Calculated properties

Q: What does MS-PBEl give for AlMo [Pmma]?
A: The DOS near EF (about ±0.2 eV) is 0.574 states/eV per atom and the Fermi velocity averaged over the Fermi surface is 5.036 10⁵ m/s.

Task: estimate the SCAN result for Zr2WTiSi4 [Pm].
Answer: DOS near EF (about ±0.2 eV) 0.470 states/eV per atom

Task: estimate the r2SCAN+rVV10 result for Al₂CuPtAg₂ [C2] (lattice fixed to that of Ir₂PtCuAl₂).
Answer: DOS near EF (about ±0.2 eV) 0.239 states/eV per atom

Task: estimate the r2SCAN meta-GGA result for Hg₂Li₂PSb [R3m].
Answer: DOS near EF (about ±0.2 eV) 0.065 states/eV per atom, GH 23.83 GPa, isotropic Young's modulus in the Voigt–Reuss–Hill (VRH) scheme 61.26 GPa, C11 78.23 GPa, C12 33.68 GPa and C13 27.99 GPa

Q: What does HISS give for Cu₃Ru [Pmmm] (lattice fixed to that of RuIr₃)?
A: The DOS near EF (about ±0.2 eV) is 0.464 states/eV per atom and the Fermi velocity averaged over the Fermi surface is 5.272 10⁵ m/s.

Task: estimate the SCAN+rVV10 result for GaIr₃Lu₂ [R-3m].
Answer: DOS near EF (about ±0.2 eV) 0.572 states/eV per atom

Task: estimate the HSE06 hybrid DFT result for Al4La [I4/mmm] (on the lattice of Mg4La).
Answer: DOS near EF (about ±0.2 eV) 0.451 states/eV per atom

Task: estimate the DFT-LDA result for WTi₄ [R-3m].
Answer: DOS near EF (about ±0.2 eV) 1.343 states/eV per atom

Task: estimate the DFT (PBEsol) result for AgCu [R-3m] (on the lattice of PtCu).
Answer: DOS near EF (about ±0.2 eV) 0.276 states/eV per atom, Fermi velocity averaged over the Fermi surface 12.28 10⁵ m/s, direction-averaged Drude plasma frequency 9.125 eV, Drude plasma frequency for light polarized in the basal plane 9.185 eV, c-axis Drude plasma frequency 9.004 eV and (ρλ)_avg over directions 7.378 10⁻¹⁶ Ω m²

Task: estimate the TM result for TiGe [Cmcm].
Answer: DOS near EF (about ±0.2 eV) 0.443 states/eV per atom and Fermi velocity averaged over the Fermi surface 2.874 10⁵ m/s

Q: What does optB88-vdW give for CuLaAg [P4/nmm] (lattice fixed to that of MgLaCu)?
A: The DOS near EF (about ±0.2 eV) is 0.913 states/eV per atom.

Task: estimate the r2SCAN meta-GGA result for 1T-SiTe2 [P-3m1] (+1% uniaxial strain along [11-20]) (remark: doubtful).
Answer: DOS near EF (about ±0.2 eV) 0.390 states/eV per atom